Q: What does PBE0-D3(BJ)//ωB97X-D3(BJ) give for the gas-phase dissociative ionization e⁻ + SiH(NH2)2 → SiH(NH2) + NH2⁺ + 2 e⁻ (remark: not checked against measurements)?
A: The thermodynamic threshold (T = 0 K) is 13.96 eV.

Task: estimate the r²SCAN+rVV10//rev-vdW-DF2 result for AlH2(N(CH3)2) on the Al/Sc termination of Al3Sc(111) (remark: the same calculation in rev-vdW-DF2 missed its lab check).
Answer: ΔE_ads (negative for stable adsorption) -2.19 eV and ΔE_form (ref. Al(s), CH4(g), NH3(g), H2(g)) 0.56 eV